zinc-blende cadmium telluride, Pb at the Cd position (Pb_Cd), charge 0, atom: Te with 3 Cd at 2.83 Å and 1 Pb at 3.10 Å, 3.1 Å from the defect; r²SCAN ΔSCF (remark: such values missed their lab check, which had only other elements); Te 3d core-level shift (CLS) referenced to the ideal bulk crystal -0.24 eV; initial-state component of the tellurium 3d XPS chemical shift, referenced to the defect-free host -0.15 eV; core-hole screening component of the tellurium 3d XPS chemical shift vs. the defect-free crystal -0.09 eV